Simulation summary

| Compound | Case | Theory | Remark | Result |
|---|---|---|---|---|
| clean GaN(10-10) | reaction N2H4(g) → N2H3* + H* (dissociative adsorption; N2H3 goes to the Ga atom and H to the N atom) at two bonded surface atoms (bare Ga and bare N), 1.32 nm² cell | transition-state theory on RPBE//r2SCAN+rVV10 | r2SCAN+rVV10 missed its lab check on barriers | log10 k_ads→TS (k in s⁻¹) at 700 °C 10.4; log10 k_ads→TS (k in s⁻¹) at 900 °C 10.8; log10 k_ads→TS (k in s⁻¹) at 1100 °C 11.2 |
| bare Ru(0001) surface | reaction SiMe3* → SiMe2* + Me* (further dissociation; following SiMe3(NMe2) → SiMe3* + NMe2*; the grafted Si is bonded to three Ru of the surface), in-plane supercell area 1.01 nm² | transition-state theory on r2SCAN+rVV10 | not checked against measurements | base-10 logarithm of the barrier-crossing rate constant in s⁻¹ at 100 °C 10.3; base-10 logarithm of the barrier-crossing rate constant in s⁻¹ at 200 °C 10.8; base-10 logarithm of the barrier-crossing rate constant in s⁻¹ at 300 °C 11.1; base-10 logarithm of the barrier-crossing rate constant in s⁻¹ at 400 °C 11.3 |
| Si(110) surface with its remaining dangling bonds terminated by H | reaction SiHCl3(g) → SiCl3* + H* (dissociative adsorption) at two bonded surface atoms (bare Si and bare Si), in-plane supercell area 1.25 nm² | transition-state theory on HSE06-D3(BJ)//r2SCAN+rVV10 with a CCSD(T) cluster correction | r2SCAN+rVV10 missed its lab check on barriers | log10 k_ads→TS (k in s⁻¹) at 800 °C 8.4; log10 k_ads→TS (k in s⁻¹) at 1000 °C 8.9 |
| OH-terminated amorphous SiO2 (4.1 OH nm⁻²) | etch step (*O)SiCl3 + HCl(g) + H2O(g) → *OH + H2O(g) + SiCl4(g) (HCl breaking the last Si-O back bond, with H2O as the proton's relay; once the site has reacted with 2 HCl), at the silicon atom that originally has one 1.61 Å Si-O bond and 2.01, 2.03 and 2.04 Å Si-Cl bonds, losing the 1.61 Å bond, 1.45 nm² per cell | transition-state theory on r2SCAN+rVV10 | this method missed its lab check on barriers; a proton is already shared or passed in the adsorbed state; one patch of a glass that a learned potential made; one site of one small amorphous model; the products lie above the transition state; the surface is metastable, as it has a lower form | log10 of the elementary-step rate constant in s⁻¹ from the adsorbed state at T = 25 °C -10.8; log10 of the elementary-step rate constant in s⁻¹ from the adsorbed state at T = 250 °C -1.0; log10 of the elementary-step rate constant in s⁻¹ from the adsorbed state at T = 600 °C 4.3 |
| β-Si3N4(0001) with 6.0 NH2 and 6.0 NH per nm² | reaction N-H* + SiH2I2 → N-SiH2I* + HI (first ligand exchange), 1.50 nm² cell | transition-state theory on ωB97M-V//r2SCAN+rVV10 | r2SCAN+rVV10 missed its lab check on barriers; the products lie above the transition state | log10 k_ads→TS (k in s⁻¹) at 300 °C 10.1; log10 k_ads→TS (k in s⁻¹) at 400 °C 10.4 |
| otherwise H-covered Si(110) | reaction Br* + H* → HBr(g) (recombinative desorption) at two bonded surface atoms (Ge-Br and Ge-H), 1.25 nm² cell | transition-state theory on HSE06-D3(BJ)//r2SCAN+rVV10 | r2SCAN+rVV10 missed its lab check on barriers; the products lie above the transition state | base-10 logarithm of the barrier-crossing rate constant in s⁻¹ at 400 °C -1.8; base-10 logarithm of the barrier-crossing rate constant in s⁻¹ at 600 °C 1.7; base-10 logarithm of the barrier-crossing rate constant in s⁻¹ at 800 °C 3.9; base-10 logarithm of the barrier-crossing rate constant in s⁻¹ at 1000 °C 5.4 |
| W(110) with 0.9 F/nm² on the terrace | etch step *WF3 + *F → WF4(g) (the W is an adatom, and takes F from the terrace), 1.13 nm² slab cell | transition-state theory on r2SCAN+rVV10 | not checked against measurements; the products lie above the transition state | log10 of the first-order rate constant k (s⁻¹) for crossing the barrier at 25 °C -4.9; log10 of the first-order rate constant k (s⁻¹) for crossing the barrier at 250 °C 2.8; log10 of the first-order rate constant k (s⁻¹) for crossing the barrier at 600 °C 6.9 |
| hydroxylated rutile SnO2(110) with 4.7 terminal OH and 4.7 bridging OH per nm² | reaction O-GaMe2* + H2O → O-GaMe(OH)* + CH4 (co-reactant's ligand exchange; following O-H* + GaMe3 → O-GaMe2* + CH4; the grafted Ga is bonded to one O and one OH of the surface), in-plane supercell area 1.29 nm² | transition-state theory on ωB97M-V//r2SCAN+rVV10 | r2SCAN+rVV10 missed its lab check on barriers; sensitive to the slab's thickness | log10 k_ads→TS (k in s⁻¹) at 300 °C 1.7; log10 k_ads→TS (k in s⁻¹) at 400 °C 3.5 |
| clean (10-10) surface of InN | reaction Sc (adatom) + In (top layer) → Sc (top layer) + In (adatom) (an adatom's exchange into the top layer), in-plane supercell area 1.61 nm² | transition-state theory on RPBE//r2SCAN+rVV10 | not checked against measurements | base-10 logarithm of the barrier-crossing rate constant in s⁻¹ at 400 °C 11.0; base-10 logarithm of the barrier-crossing rate constant in s⁻¹ at 550 °C 11.3; base-10 logarithm of the barrier-crossing rate constant in s⁻¹ at 700 °C 11.6 |
| amorphous HfO2 surface with an OH density of 6.7 nm⁻² | reaction O-H* + Hf(NMe2)4 → O-Hf(NMe2)3* + HNMe2 (first ligand exchange), in-plane supercell area 1.19 nm² | transition-state theory on rev-vdW-DF2//r2SCAN+rVV10 | r2SCAN+rVV10 missed its lab check on barriers; a barrierless path may exist; a lower path may exist; one patch of a glass that a learned potential made | log10 k_ads→TS (k in s⁻¹) at 100 °C 8.5; log10 k_ads→TS (k in s⁻¹) at 200 °C 9.3; log10 k_ads→TS (k in s⁻¹) at 300 °C 9.8; log10 k_ads→TS (k in s⁻¹) at 400 °C 10.2 |
| clean Ge(001) 2×1 | reaction GaCl3(g) → GaCl2* + Cl* (dissociative adsorption; the two halves go to opposite ends of two neighbouring dimers) at whichever two nearby dimer atoms give the lowest path (bare Ge and bare Ge), in-plane supercell area 2.56 nm² | transition-state theory on HSE06-D3(BJ)//r2SCAN+rVV10 | r2SCAN+rVV10 missed its lab check on barriers; a higher saddle may lie on the way; a lower path may exist | log10 k_ads→TS (k in s⁻¹) at 300 °C 7.5; log10 k_ads→TS (k in s⁻¹) at 400 °C 8.2; log10 k_ads→TS (k in s⁻¹) at 500 °C 8.7 |
| GaAs(110), with one OH on each top Ga and one H on each top As | etch step *Ga + *OH + HF(g) + HF(g) → *Ga-F + HF(g) + H2O(g) (HF turning OH into H2O, with a second HF as the proton's relay), 1.35 nm² cell | transition-state theory on rev-vdW-DF2//r2SCAN+rVV10 | not checked against measurements; the products lie above the transition state; the surface is metastable, as it has a lower form | log10 k_ads→TS (s⁻¹) at 25 °C, adsorbed state as reactant 9.5; log10 k_ads→TS (s⁻¹) at 250 °C, adsorbed state as reactant 10.4; log10 k_ads→TS (s⁻¹) at 600 °C, adsorbed state as reactant 10.9 |
| bare Rh(111) surface | reaction C5H5* + H* → CpH (ligand's removal by adsorbed hydrogen; following CpH → C5H5* + H*), in-plane supercell area 0.99 nm² | transition-state theory on r2SCAN+rVV10 | not checked against measurements; r2SCAN+rVV10's magnetism here may be an artefact; the products lie above the transition state | base-10 logarithm of the barrier-crossing rate constant in s⁻¹ at 100 °C 0.0; base-10 logarithm of the barrier-crossing rate constant in s⁻¹ at 200 °C 2.8; base-10 logarithm of the barrier-crossing rate constant in s⁻¹ at 300 °C 4.6; base-10 logarithm of the barrier-crossing rate constant in s⁻¹ at 400 °C 5.9 |
| otherwise H-terminated 4H-SiC(11-20) | reaction CH3* + H* → CH4(g) (recombinative desorption) at two bonded surface atoms (Si-CH3 and C-H), in-plane supercell area 1.07 nm² | transition-state theory on ωB97M-V//r2SCAN+rVV10 | r2SCAN+rVV10 missed its lab check on barriers | base-10 logarithm of the barrier-crossing rate constant in s⁻¹ at 1100 °C 0.5; base-10 logarithm of the barrier-crossing rate constant in s⁻¹ at 1350 °C 2.6; base-10 logarithm of the barrier-crossing rate constant in s⁻¹ at 1600 °C 4.1 |
| 6-fold site of α-AlF3(01-12) | ligand transfer F* + AlCl(CH3)2 → CH3* + AlFCl(CH3), which hands CH3 to a top Al atom (originally bonded to 6 F), 1.92 nm² slab cell | transition-state theory on HSE06-D3(BJ)//r2SCAN+rVV10 | r2SCAN+rVV10 missed its lab check on barriers; a higher saddle may lie on the way; a lower path may exist; the barrier may be largely the molecule's release from another site; the products lie above the transition state; the saddle may be that of another motion | log10 k_ads→TS (s⁻¹) at 150 °C, adsorbed state as reactant -5.5; log10 k_ads→TS (s⁻¹) at 250 °C, adsorbed state as reactant -2.1; log10 k_ads→TS (s⁻¹) at 350 °C, adsorbed state as reactant 0.2 |
| hydroxylated h-La2O3(0001) with 10.0 OH/nm² | reaction O-H* + O-HfCl3* → (O)2HfCl2* + HCl (later ligand exchange; following O-H* + HfCl4 → O-HfCl3* + HCl; the grafted Hf is bonded to one O and two OH of the surface), in-plane supercell area 1.20 nm² | transition-state theory on ωB97M-V//r2SCAN+rVV10 | r2SCAN+rVV10 missed its lab check on barriers; a lower path may exist; the products lie above the transition state; the saddle may be that of another motion | base-10 logarithm of the barrier-crossing rate constant in s⁻¹ at 100 °C -10.8; base-10 logarithm of the barrier-crossing rate constant in s⁻¹ at 200 °C -5.5; base-10 logarithm of the barrier-crossing rate constant in s⁻¹ at 300 °C -2.1; base-10 logarithm of the barrier-crossing rate constant in s⁻¹ at 400 °C 0.3 |
| clean Si(001)-2×1, strained by −3.0% in its plane | reaction Sb (second layer) + Si (top layer) → Sb (top layer) + Si (second layer) (direct exchange between the top two layers; the two bonded atoms swap places directly, with no adatom or vacancy to help), 2.22 nm² cell | transition-state theory on RPBE//r2SCAN+rVV10 | not checked against measurements | base-10 logarithm of the barrier-crossing rate constant in s⁻¹ at 400 °C 10.3; base-10 logarithm of the barrier-crossing rate constant in s⁻¹ at 600 °C 11.0; base-10 logarithm of the barrier-crossing rate constant in s⁻¹ at 800 °C 11.4; base-10 logarithm of the barrier-crossing rate constant in s⁻¹ at 1000 °C 11.7 |
| NH2/H-terminated AlN(10-10), with one NH2 per surface Al and one H per surface N | reaction N-AlCl2* + NH3 → N-AlCl(NH2)* + HCl (co-reactant's ligand exchange; following N-H* + AlCl3 → N-AlCl2* + HCl; the grafted Al is bonded to one N and two NH2 of the surface), in-plane supercell area 0.93 nm² | transition-state theory on ωB97M-V//r2SCAN+rVV10 | r2SCAN+rVV10 missed its lab check on barriers; a higher saddle may lie on the way; the products lie above the transition state | log10 k_ads→TS (k in s⁻¹) at 300 °C 3.9; log10 k_ads→TS (k in s⁻¹) at 400 °C 5.1 |
| H-covered Si0.25Ge0.75(001)-2×1 | reaction H* + H* → H2(g) (recombinative desorption) at the two atoms of one dimer (Si-H and Si-H), 2.51 nm² cell | transition-state theory on RPBE//r2SCAN+rVV10 | r2SCAN+rVV10 missed its lab check on barriers; one random arrangement of the alloy | base-10 logarithm of the barrier-crossing rate constant in s⁻¹ at 300 °C -7.5; base-10 logarithm of the barrier-crossing rate constant in s⁻¹ at 400 °C -4.4; base-10 logarithm of the barrier-crossing rate constant in s⁻¹ at 500 °C -2.1 |
| amorphous Ta2O5 with 4.7 OH per nm² | reaction O-H* + Ti(OiPr)4 → O-Ti(OiPr)3* + iPrOH (first ligand exchange), 1.27 nm² cell | transition-state theory on rev-vdW-DF2//r2SCAN+rVV10 | r2SCAN+rVV10 missed its lab check on barriers; one patch of a glass that a learned potential made; the products lie above the transition state | log10 k_ads→TS (k in s⁻¹) at 100 °C 5.6; log10 k_ads→TS (k in s⁻¹) at 200 °C 7.1; log10 k_ads→TS (k in s⁻¹) at 300 °C 8.1; log10 k_ads→TS (k in s⁻¹) at 400 °C 8.8 |
| Mo(110) with 0.9 I per nm² on its terrace | etch step *MoI2 + *I → MoI3(g) (the Mo is an adatom, and takes I from the terrace), 1.12 nm² cell | transition-state theory on rev-vdW-DF2//r2SCAN+rVV10 | not checked against measurements; the products lie above the transition state | log10 of the first-order rate constant k (s⁻¹) for crossing the barrier at 25 °C 6.9; log10 of the first-order rate constant k (s⁻¹) for crossing the barrier at 250 °C 9.3; log10 of the first-order rate constant k (s⁻¹) for crossing the barrier at 600 °C 10.5 |